Compound; Symmetry; System; Method; Metastable acceptor ionization energy (-/0) [eV]; Metastable E(2-/-) - E_VBM [eV]
monoclinic hafnium oxide; P2_1/c; Hf-site Mg (MgHf); PBE0; 1.99; 1.42